Calculated properties

CoGe (cobalt monogermanide) in P-62m (spin-orbit: if heavy) was studied in DFT (r2SCAN), where its phonon-limited resistivity at 300 K along the most conductive direction (r2SCAN, with any spin-orbit correction) equals 2.33 micro-ohm cm, its resistivity anisotropy ρ_max/ρ_min (r2SCAN, with any spin-orbit correction) equals 23.07, its phonon-limited resistivity at 77 K from the Ziman formula (r2SCAN, including any spin-orbit correction) equals 0.90 micro-ohm cm, its temperature coefficient of the phonon-limited resistivity at 300 K (r2SCAN, with any spin-orbit correction) equals 0.371 % per K, its electron transport relaxation time τ_tr at 300 K (Drude model, r2SCAN, incl. any SOC correction) equals 30.2 fs and its plasma frequency (r2SCAN, with any SOC correction) equals 5.01 eV.
Within DFT (r2SCAN), ZrTi4C5 in R-3m (spin-orbit: if heavy) is found to have a phonon-limited resistivity at 300 K along the most conductive direction (r2SCAN, with any spin-orbit correction) of 14.25 micro-ohm cm, a resistivity anisotropy ρ_max/ρ_min (r2SCAN, with any spin-orbit correction) of 1.05, a phonon-limited resistivity at 77 K from the Ziman formula (r2SCAN, including any spin-orbit correction) of 0.57 micro-ohm cm, a phonon-limited (1/ρ)(dρ/dT) at T = 300 K of 0.537 % per K, an electron transport relaxation time τ_tr at 300 K (Drude model, r2SCAN, incl. any SOC correction) of 25.6 fs and a plasma frequency (r2SCAN, with any SOC correction) of 3.64 eV.
ScZr4C4O in R3m was studied in DFT (r2SCAN), where its phonon-limited resistivity at 300 K along the most conductive direction (r2SCAN, with any spin-orbit correction) equals 26.82 micro-ohm cm.
BaGaC3 in P6/mmm (spin-orbit: if heavy) was studied in DFT (r2SCAN), where its phonon-limited resistivity at 300 K along the most conductive direction (r2SCAN, with any spin-orbit correction) equals 21.93 micro-ohm cm, its resistivity anisotropy ρ_max/ρ_min (r2SCAN, with any spin-orbit correction) equals 4.65, its phonon-limited resistivity at 77 K from the Ziman formula (r2SCAN, including any spin-orbit correction) equals 5.74 micro-ohm cm, its temperature coefficient of the phonon-limited resistivity at 300 K (r2SCAN, with any spin-orbit correction) equals 0.378 % per K, its electron transport relaxation time τ_tr at 300 K (Drude model, r2SCAN, incl. any SOC correction) equals 11.5 fs and its plasma frequency (r2SCAN, with any SOC correction) equals 3.78 eV.
Sc3Se4 in C2/m (spin-orbit: if heavy) was studied in DFT (r2SCAN), where its phonon-limited resistivity at 300 K along the most conductive direction (r2SCAN, with any spin-orbit correction) equals 32.04 micro-ohm cm, its resistivity anisotropy ρ_max/ρ_min (r2SCAN, with any spin-orbit correction) equals 1.48, its resistivity due to phonon scattering at 77 K, calculated with Ziman's formula equals 5.08 micro-ohm cm, its temperature coefficient of the phonon-limited resistivity at 300 K (r2SCAN, with any spin-orbit correction) equals 0.371 % per K, its electron transport relaxation time τ_tr at 300 K (Drude model, r2SCAN, incl. any SOC correction) equals 13.9 fs and its plasma frequency (r2SCAN, with any SOC correction) equals 3.07 eV.
NbGaSi in I4_1/amd (spin-orbit: if heavy) was studied in DFT (r2SCAN), where its phonon-limited resistivity at 300 K along the most conductive direction (r2SCAN, with any spin-orbit correction) equals 18.19 micro-ohm cm, its resistivity anisotropy ρ_max/ρ_min (r2SCAN, with any spin-orbit correction) equals 3.43, its phonon-limited resistivity at 77 K from the Ziman formula (r2SCAN, including any spin-orbit correction) equals 2.30 micro-ohm cm, its temperature coefficient of the phonon-limited resistivity at 300 K (r2SCAN, with any spin-orbit correction) equals 0.402 % per K, its electron transport relaxation time τ_tr at 300 K (Drude model, r2SCAN, incl. any SOC correction) equals 31.1 fs and its plasma frequency (r2SCAN, with any SOC correction) equals 2.57 eV.
Within DFT (r2SCAN), TiVTc2 in Fm-3m (spin-orbit: if heavy) is found to have a phonon-limited resistivity at 300 K along the most conductive direction (r2SCAN, with any spin-orbit correction) of 9.04 micro-ohm cm, a resistivity anisotropy ρ_max/ρ_min (r2SCAN, with any spin-orbit correction) of 1.00, a resistivity due to phonon scattering at 77 K, calculated with Ziman's formula of 0.87 micro-ohm cm, a temperature coefficient of the phonon-limited resistivity at 300 K (r2SCAN, with any spin-orbit correction) of 0.390 % per K, an electron transport relaxation time τ_tr at 300 K (Drude model, r2SCAN, incl. any SOC correction) of 11.6 fs and a plasma frequency (r2SCAN, with any SOC correction) of 6.83 eV.
Sc3B3N in C2/m (spin-orbit: if heavy) was studied in DFT (r2SCAN), where its phonon-limited resistivity at 300 K along the most conductive direction (r2SCAN, with any spin-orbit correction) equals 33.35 micro-ohm cm, its resistivity anisotropy ρ_max/ρ_min (r2SCAN, with any spin-orbit correction) equals 1.80, its phonon-limited resistivity at 77 K from the Ziman formula (r2SCAN, including any spin-orbit correction) equals 1.53 micro-ohm cm, its temperature coefficient of the phonon-limited resistivity at 300 K (r2SCAN, with any spin-orbit correction) equals 0.505 % per K, its electron transport relaxation time τ_tr at 300 K (Drude model, r2SCAN, incl. any SOC correction) equals 21.2 fs and its plasma frequency (r2SCAN, with any SOC correction) equals 2.28 eV.
Mg2In in P-62m (spin-orbit: if heavy) was studied in DFT (r2SCAN), where its phonon-limited resistivity at 300 K along the most conductive direction (r2SCAN, with any spin-orbit correction) equals 9.63 micro-ohm cm, its resistivity anisotropy ρ_max/ρ_min (r2SCAN, with any spin-orbit correction) equals 1.65, its phonon-limited resistivity at 77 K from the Ziman formula (r2SCAN, including any spin-orbit correction) equals 2.55 micro-ohm cm, its temperature coefficient of the phonon-limited resistivity at 300 K (r2SCAN, with any spin-orbit correction) equals 0.351 % per K, its electron momentum relaxation time at 300 K (Drude model) equals 9.8 fs and its unscreened plasma frequency ω_p from the r²SCAN functional equals 6.18 eV.
Nb2BAs in P6_3/mmc (spin-orbit: if heavy) was studied in DFT (r2SCAN), where its phonon-limited resistivity at 300 K along the most conductive direction (r2SCAN, with any spin-orbit correction) equals 20.01 micro-ohm cm, its resistivity anisotropy ρ_max/ρ_min (r2SCAN, with any spin-orbit correction) equals 2.22, its phonon-limited resistivity at 77 K from the Ziman formula (r2SCAN, including any spin-orbit correction) equals 2.92 micro-ohm cm, its temperature coefficient of the phonon-limited resistivity at 300 K (r2SCAN, with any spin-orbit correction) equals 0.428 % per K, its electron transport relaxation time τ_tr at 300 K (Drude model, r2SCAN, incl. any SOC correction) equals 16.0 fs and its plasma frequency (r2SCAN, with any SOC correction) equals 3.11 eV.
ScTiN2 in R-3m (spin-orbit: if heavy) was studied in DFT (r2SCAN), where its phonon-limited resistivity at 300 K along the most conductive direction (r2SCAN, with any spin-orbit correction) equals 14.38 micro-ohm cm, its resistivity anisotropy ρ_max/ρ_min (r2SCAN, with any spin-orbit correction) equals 1.06, its phonon-limited resistivity at 77 K from the Ziman formula (r2SCAN, including any spin-orbit correction) equals 0.72 micro-ohm cm, its temperature coefficient of the phonon-limited resistivity at 300 K (r2SCAN, with any spin-orbit correction) equals 0.490 % per K, its electron transport relaxation time τ_tr at 300 K (Drude model, r2SCAN, incl. any SOC correction) equals 9.9 fs and its plasma frequency (r2SCAN, with any SOC correction) equals 5.74 eV.
WC-type ruthenium monoboride (spin-orbit: if heavy) was studied in DFT (r2SCAN), where its phonon-limited resistivity at 300 K along the most conductive direction (r2SCAN, with any spin-orbit correction) equals 4.98 micro-ohm cm, its resistivity anisotropy ρ_max/ρ_min (r2SCAN, with any spin-orbit correction) equals 3.69, its phonon-limited resistivity at 77 K from the Ziman formula (r2SCAN, including any spin-orbit correction) equals 0.42 micro-ohm cm, its temperature coefficient of the phonon-limited resistivity at 300 K (r2SCAN, with any spin-orbit correction) equals 0.445 % per K, its electron transport relaxation time τ_tr at 300 K (Drude model, r2SCAN, incl. any SOC correction) equals 20.8 fs and its plasma frequency (r2SCAN, with any SOC correction) equals 5.98 eV.
CuBe7B2 in P4mm (spin-orbit: if heavy) was studied in DFT (r2SCAN), where its phonon-limited resistivity at 300 K along the most conductive direction (r2SCAN, with any spin-orbit correction) equals 6.89 micro-ohm cm, its resistivity anisotropy ρ_max/ρ_min (r2SCAN, with any spin-orbit correction) equals 2.13, its phonon-limited resistivity at 77 K from the Ziman formula (r2SCAN, including any spin-orbit correction) equals 0.59 micro-ohm cm, its phonon-limited (1/ρ)(dρ/dT) at T = 300 K equals 0.473 % per K, its electron transport relaxation time τ_tr at 300 K (Drude model, r2SCAN, incl. any SOC correction) equals 16.0 fs and its plasma frequency (r2SCAN, with any SOC correction) equals 6.05 eV.
Within DFT (r2SCAN), Co4AlSi6P in P-43m (spin-orbit: if heavy) is found to have a phonon-limited resistivity at 300 K along the most conductive direction (r2SCAN, with any spin-orbit correction) of 13.63 micro-ohm cm, a resistivity anisotropy ρ_max/ρ_min (r2SCAN, with any spin-orbit correction) of 1.00, a phonon-limited resistivity at 77 K from the Ziman formula (r2SCAN, including any spin-orbit correction) of 1.39 micro-ohm cm, a temperature coefficient of the phonon-limited resistivity at 300 K (r2SCAN, with any spin-orbit correction) of 0.404 % per K, an electron transport relaxation time τ_tr at 300 K (Drude model, r2SCAN, incl. any SOC correction) of 10.4 fs and a plasma frequency (r2SCAN, with any SOC correction) of 5.88 eV.
Within DFT (r2SCAN), Ru2B in P6_3/mmc (spin-orbit: if heavy) is found to have a phonon-limited resistivity at 300 K along the most conductive direction (r2SCAN, with any spin-orbit correction) of 8.08 micro-ohm cm, a resistivity anisotropy ρ_max/ρ_min (r2SCAN, with any spin-orbit correction) of 1.35, a phonon-limited resistivity at 77 K from the Ziman formula (r2SCAN, including any spin-orbit correction) of 0.76 micro-ohm cm, a temperature coefficient of the phonon-limited resistivity at 300 K (r2SCAN, with any spin-orbit correction) of 0.417 % per K, an electron transport relaxation time τ_tr at 300 K (Drude model, r2SCAN, incl. any SOC correction) of 19.3 fs and a plasma frequency (r2SCAN, with any SOC correction) of 5.35 eV.
Sc8C3S5 in R-3m (spin-orbit: if heavy) was studied in DFT (r2SCAN), where its phonon-limited resistivity at 300 K along the most conductive direction (r2SCAN, with any spin-orbit correction) equals 22.47 micro-ohm cm, its resistivity anisotropy ρ_max/ρ_min (r2SCAN, with any spin-orbit correction) equals 1.01, its phonon-limited resistivity at 77 K from the Ziman formula (r2SCAN, including any spin-orbit correction) equals 1.61 micro-ohm cm, its phonon-limited (1/ρ)(dρ/dT) at T = 300 K equals 0.442 % per K, its electron transport relaxation time τ_tr at 300 K (Drude model, r2SCAN, incl. any SOC correction) equals 16.6 fs and its plasma frequency (r2SCAN, with any SOC correction) equals 3.61 eV.
Ti2AlO in P6_3/mmc (spin-orbit: if heavy) was studied in DFT (r2SCAN), where its phonon-limited resistivity at 300 K along the most conductive direction (r2SCAN, with any spin-orbit correction) equals 47.30 micro-ohm cm, its resistivity anisotropy ρ_max/ρ_min (r2SCAN, with any spin-orbit correction) equals 1.71, its phonon-limited resistivity at 77 K from the Ziman formula (r2SCAN, including any spin-orbit correction) equals 3.78 micro-ohm cm, its phonon-limited (1/ρ)(dρ/dT) at T = 300 K equals 0.429 % per K, its electron transport relaxation time τ_tr at 300 K (Drude model, r2SCAN, incl. any SOC correction) equals 10.5 fs and its plasma frequency (r2SCAN, with any SOC correction) equals 2.92 eV.
Within DFT (r2SCAN), Na3MgP in P4/nmm (spin-orbit: if heavy) is found to have a phonon-limited resistivity at 300 K along the most conductive direction (r2SCAN, with any spin-orbit correction) of 8.61 micro-ohm cm, a resistivity anisotropy ρ_max/ρ_min (r2SCAN, with any spin-orbit correction) of 26.21, a phonon-limited resistivity at 77 K from the Ziman formula (r2SCAN, including any spin-orbit correction) of 2.49 micro-ohm cm, a temperature coefficient of the phonon-limited resistivity at 300 K (r2SCAN, with any spin-orbit correction) of 0.349 % per K, an electron transport relaxation time τ_tr at 300 K (Drude model, r2SCAN, incl. any SOC correction) of 38.0 fs and an unscreened plasma frequency ω_p from the r²SCAN functional of 3.19 eV.
Within DFT (r2SCAN), Nb2SiC in P6_3/mmc (spin-orbit: if heavy) is found to have a phonon-limited resistivity at 300 K along the most conductive direction (r2SCAN, with any spin-orbit correction) of 12.54 micro-ohm cm, a resistivity anisotropy ρ_max/ρ_min (r2SCAN, with any spin-orbit correction) of 1.97, a phonon-limited resistivity at 77 K from the Ziman formula (r2SCAN, including any spin-orbit correction) of 1.63 micro-ohm cm, a temperature coefficient of the phonon-limited resistivity at 300 K (r2SCAN, with any spin-orbit correction) of 0.441 % per K, an electron transport relaxation time τ_tr at 300 K (Drude model, r2SCAN, incl. any SOC correction) of 13.8 fs and a plasma frequency (r2SCAN, with any SOC correction) of 4.36 eV.
Mg2Ni3Ge in R-3m (spin-orbit: if heavy) was studied in DFT (r2SCAN), where its phonon-limited resistivity at 300 K along the most conductive direction (r2SCAN, with any spin-orbit correction) equals 5.72 micro-ohm cm, its resistivity anisotropy ρ_max/ρ_min (r2SCAN, with any spin-orbit correction) equals 3.70, its phonon-limited resistivity at 77 K from the Ziman formula (r2SCAN, including any spin-orbit correction) equals 1.43 micro-ohm cm, its temperature coefficient of the phonon-limited resistivity at 300 K (r2SCAN, with any spin-orbit correction) equals 0.374 % per K, its electron momentum relaxation time at 300 K (Drude model) equals 26.8 fs and its unscreened plasma frequency ω_p from the r²SCAN functional equals 4.05 eV.
Within DFT (r2SCAN), Mg3Al3B10O in R3m (spin-orbit: if heavy) is found to have a phonon-limited resistivity at 300 K along the most conductive direction (r2SCAN, with any spin-orbit correction) of 2.79 micro-ohm cm, a resistivity anisotropy ρ_max/ρ_min (r2SCAN, with any spin-orbit correction) of 290.59, a resistivity due to phonon scattering at 77 K, calculated with Ziman's formula of 0.11 micro-ohm cm, a temperature coefficient of the phonon-limited resistivity at 300 K (r2SCAN, with any spin-orbit correction) of 0.622 % per K, an electron transport relaxation time τ_tr at 300 K (Drude model, r2SCAN, incl. any SOC correction) of 49.3 fs and a plasma frequency (r2SCAN, with any SOC correction) of 4.87 eV.
Within DFT (r2SCAN), LiCa2MgN2 in R3m (spin-orbit: if heavy) is found to have a phonon-limited resistivity at 300 K along the most conductive direction (r2SCAN, with any spin-orbit correction) of 7.62 micro-ohm cm, a resistivity anisotropy ρ_max/ρ_min (r2SCAN, with any spin-orbit correction) of 81.03, a phonon-limited resistivity at 77 K from the Ziman formula (r2SCAN, including any spin-orbit correction) of 0.99 micro-ohm cm, a temperature coefficient of the phonon-limited resistivity at 300 K (r2SCAN, with any spin-orbit correction) of 0.415 % per K, an electron transport relaxation time τ_tr at 300 K (Drude model, r2SCAN, incl. any SOC correction) of 80.7 fs and a plasma frequency (r2SCAN, with any SOC correction) of 2.31 eV.
Within DFT (r2SCAN), Sc2AlZr2N5 in C2/m (spin-orbit: if heavy) is found to have a phonon-limited resistivity at 300 K along the most conductive direction (r2SCAN, with any spin-orbit correction) of 18.13 micro-ohm cm, a resistivity anisotropy ρ_max/ρ_min (r2SCAN, with any spin-orbit correction) of 1.23, a resistivity due to phonon scattering at 77 K, calculated with Ziman's formula of 1.10 micro-ohm cm, a temperature coefficient of the phonon-limited resistivity at 300 K (r2SCAN, with any spin-orbit correction) of 0.473 % per K, an electron transport relaxation time τ_tr at 300 K (Drude model, r2SCAN, incl. any SOC correction) of 9.9 fs and a plasma frequency (r2SCAN, with any SOC correction) of 5.04 eV.
Within DFT (r2SCAN), Zr8Al4C11 in R-3m (spin-orbit: if heavy) is found to have a phonon-limited resistivity at 300 K along the most conductive direction (r2SCAN, with any spin-orbit correction) of 24.26 micro-ohm cm, a resistivity anisotropy ρ_max/ρ_min (r2SCAN, with any spin-orbit correction) of 6.58, a phonon-limited resistivity at 77 K from the Ziman formula (r2SCAN, including any spin-orbit correction) of 2.12 micro-ohm cm, a phonon-limited (1/ρ)(dρ/dT) at T = 300 K of 0.497 % per K, an electron transport relaxation time τ_tr at 300 K (Drude model, r2SCAN, incl. any SOC correction) of 28.3 fs and a plasma frequency (r2SCAN, with any SOC correction) of 2.26 eV.
Within DFT (r2SCAN), Sc2AsSe in P6_3/mmc (spin-orbit: if heavy) is found to have a phonon-limited resistivity at 300 K along the most conductive direction (r2SCAN, with any spin-orbit correction) of 19.99 micro-ohm cm, a resistivity anisotropy ρ_max/ρ_min (r2SCAN, with any spin-orbit correction) of 3.84, a phonon-limited resistivity at 77 K from the Ziman formula (r2SCAN, including any spin-orbit correction) of 2.99 micro-ohm cm, a temperature coefficient of the phonon-limited resistivity at 300 K (r2SCAN, with any spin-orbit correction) of 0.381 % per K, an electron transport relaxation time τ_tr at 300 K (Drude model, r2SCAN, incl. any SOC correction) of 14.1 fs and a plasma frequency (r2SCAN, with any SOC correction) of 3.61 eV.
Within DFT (r2SCAN), ScGe (scandium monogermanide) in Cmcm (spin-orbit: if heavy) is found to have a phonon-limited resistivity at 300 K along the most conductive direction (r2SCAN, with any spin-orbit correction) of 10.93 micro-ohm cm, a resistivity anisotropy ρ_max/ρ_min (r2SCAN, with any spin-orbit correction) of 5.73, a phonon-limited resistivity at 77 K from the Ziman formula (r2SCAN, including any spin-orbit correction) of 2.67 micro-ohm cm, a temperature coefficient of the phonon-limited resistivity at 300 K (r2SCAN, with any spin-orbit correction) of 0.377 % per K, an electron momentum relaxation time at 300 K (Drude model) of 14.2 fs and an unscreened plasma frequency ω_p from the r²SCAN functional of 3.98 eV.
Within DFT (r2SCAN), Zr5Al2AsN in C2/c (spin-orbit: if heavy) is found to have a phonon-limited resistivity at 300 K along the most conductive direction (r2SCAN, with any spin-orbit correction) of 82.76 micro-ohm cm, a resistivity anisotropy ρ_max/ρ_min (r2SCAN, with any spin-orbit correction) of 1.79, a phonon-limited resistivity at 77 K from the Ziman formula (r2SCAN, including any spin-orbit correction) of 18.36 micro-ohm cm, a temperature coefficient of the phonon-limited resistivity at 300 K (r2SCAN, with any spin-orbit correction) of 0.367 % per K, an electron transport relaxation time τ_tr at 300 K (Drude model, r2SCAN, incl. any SOC correction) of 7.6 fs and a plasma frequency (r2SCAN, with any SOC correction) of 2.38 eV.
Within DFT (r2SCAN), Y4C2F in Imma is found to have a phonon-limited resistivity at 300 K along the most conductive direction (r2SCAN, with any spin-orbit correction) of 37.63 micro-ohm cm.
SrCuAl3 in I4mm (spin-orbit: if heavy) was studied in DFT (r2SCAN), where its phonon-limited resistivity at 300 K along the most conductive direction (r2SCAN, with any spin-orbit correction) equals 10.49 micro-ohm cm, its resistivity anisotropy ρ_max/ρ_min (r2SCAN, with any spin-orbit correction) equals 1.12, its resistivity due to phonon scattering at 77 K, calculated with Ziman's formula equals 1.40 micro-ohm cm, its temperature coefficient of the phonon-limited resistivity at 300 K (r2SCAN, with any spin-orbit correction) equals 0.379 % per K, its electron transport relaxation time τ_tr at 300 K (Drude model, r2SCAN, incl. any SOC correction) equals 14.1 fs and its plasma frequency (r2SCAN, with any SOC correction) equals 5.65 eV.
TiP in P63/mmc (spin-orbit: if heavy) was studied in DFT (r2SCAN), where its phonon-limited resistivity at 300 K along the most conductive direction (r2SCAN, with any spin-orbit correction) equals 24.41 micro-ohm cm, its resistivity anisotropy ρ_max/ρ_min (r2SCAN, with any spin-orbit correction) equals 1.47, its phonon-limited resistivity at 77 K from the Ziman formula (r2SCAN, including any spin-orbit correction) equals 2.09 micro-ohm cm, its temperature coefficient of the phonon-limited resistivity at 300 K (r2SCAN, with any spin-orbit correction) equals 0.414 % per K, its electron transport relaxation time τ_tr at 300 K (Drude model, r2SCAN, incl. any SOC correction) equals 21.8 fs and its plasma frequency (r2SCAN, with any SOC correction) equals 2.86 eV.
TiSiSe in P4/nmm (spin-orbit: if heavy) was studied in DFT (r2SCAN), where its phonon-limited resistivity at 300 K along the most conductive direction (r2SCAN, with any spin-orbit correction) equals 14.34 micro-ohm cm, its resistivity anisotropy ρ_max/ρ_min (r2SCAN, with any spin-orbit correction) equals 9.38, its resistivity due to phonon scattering at 77 K, calculated with Ziman's formula equals 2.11 micro-ohm cm, its temperature coefficient of the phonon-limited resistivity at 300 K (r2SCAN, with any spin-orbit correction) equals 0.406 % per K, its electron transport relaxation time τ_tr at 300 K (Drude model, r2SCAN, incl. any SOC correction) equals 34.4 fs and its plasma frequency (r2SCAN, with any SOC correction) equals 2.64 eV.
BaAg2 in P6/mmm (spin-orbit: if heavy) was studied in DFT (r2SCAN), where its phonon-limited resistivity at 300 K along the most conductive direction (r2SCAN, with any spin-orbit correction) equals 12.02 micro-ohm cm, its resistivity anisotropy ρ_max/ρ_min (r2SCAN, with any spin-orbit correction) equals 1.83, its phonon-limited resistivity at 77 K from the Ziman formula (r2SCAN, including any spin-orbit correction) equals 3.19 micro-ohm cm, its temperature coefficient of the phonon-limited resistivity at 300 K (r2SCAN, with any spin-orbit correction) equals 0.340 % per K, its electron transport relaxation time τ_tr at 300 K (Drude model, r2SCAN, incl. any SOC correction) equals 20.9 fs and its plasma frequency (r2SCAN, with any SOC correction) equals 4.07 eV.